Within harmonic transition-state theory on RPBE//rev-vdW-DF2, Rh(CH2CHCH2)2(CH2CHCH)* dissociation into Rh(CH2CHCH2)2* and CH2CHCH* on Rh(100) (remark: a bond is so stretched that an adsorbate may be little more than its pieces; the path may not begin at the reactant's pose) is found to have a log10 of the forward rate constant in s⁻¹ at 200 °C of 11.4, a log10 of the forward rate constant in s⁻¹ at 300 °C of 11.8 and a log10 of the forward rate constant in s⁻¹ at 400 °C of 12.0.
Within harmonic transition-state theory on r2SCAN+rVV10//rev-vdW-DF2, the reaction Ru(CH2CHCH2)2(cod)* + H* → Ru(CH2CHCH2)(cod)* + CH3CHCH2* on Ru(0001) precovered with 10.1 H per nm² (1.59 nm² cell, cod: 1,5-cyclooctadiene) (remark: the same calculation in rev-vdW-DF2 missed its lab check on clean surfaces' barriers; the search may have missed a lower arrangement of the layer; only an estimate, as no saddle converged; may be too fast, as any rise to the separated fragments isn't counted) is found to have a common logarithm of the rate constant of the forward reaction in s⁻¹ per site, at 200 °C and unit coverages of 0.5, a common logarithm of the rate constant of the forward reaction in s⁻¹ per site, at 300 °C and unit coverages of 2.9 and a common logarithm of the rate constant of the forward reaction in s⁻¹ per site, at 400 °C and unit coverages of 4.6.
the reaction Ir(C2H4)2(acac)* → Ir(C2H4)2* + acac* on Ir(111) precovered with 5.6 CO per nm² (1.61 nm² cell, acac: acetylacetonate) was studied in harmonic transition-state theory on optB88-vdW//rev-vdW-DF2 (remark: the same calculation in rev-vdW-DF2 missed its lab check on clean surfaces' barriers; DFT didn't follow the whole path; may be too fast, as any rise to the separated fragments isn't counted), where its log10 of the forward rate constant in s⁻¹ at 200 °C equals 6.1, its log10 of the forward rate constant in s⁻¹ at 300 °C equals 7.3, its log10 of the forward rate constant in s⁻¹ at 400 °C equals 8.2 and its log10 of the probability of reaction per impinging gas molecule at 300 °C, provided the layer does not block it equals 0.0.